Computed values

crystal & system & theory & remark & lowest segregation energy relative to the same kind of site in bulk MoSi₂ (negative if bound) [eV] \\
\hline
interstitial H at the (112)[1-10] symmetric tilt grain boundary in C11b MoSi2 & solute coverage 1.22 atoms/nm² & PBEsol & not checked against measurements & -0.97 \\